DFT results

1. germanium in Fd-3m, no. 227, ordered C-for-Ge substitution (1 per 16 Ge sites), Ge15C (F-43m), uncharged cell, stretched in the [111] direction with all other strains free to relax: DFT (r2SCAN) strain energy (at 1% tensile strain) 1.0 meV/atom, strain energy (at 2.5% tensile strain) 6.0 meV/atom, strain energy (at 5% tensile strain) 23.4 meV/atom, strain energy (at 7.5% tensile strain) 50.4 meV/atom, strain energy (at 10% tensile strain) 84.3 meV/atom, strain energy (at 12.5% tensile strain) 121.3 meV/atom